1. Y2Zn2Te [P-6m2]: r²SCAN states at Fermi level with spin-orbit coupling 0.58 per eV per atom
2. Ga2Al5 [C2/c]: r²SCAN states at the Fermi level per eV per atom of its element (Ga 4s) 0.12, states at the Fermi level per eV per atom of its element (Ga 4p) 0.25, states at the Fermi level per eV per atom of its element (Al 3p) 0.25
3. Ta2Te3Se [P-6m2]: r²SCAN+rVV10 electrons per atom (filled shells, Se 4p) 4.4, band centre from the Fermi level (filled shells, Se 4p) -3.28 eV
4. ScTi2W [P4/mmm]: r²SCAN resistivity times mean free path along worst axis 17.0 ×10⁻¹⁶ Ω m², spin polarisation of current 38 %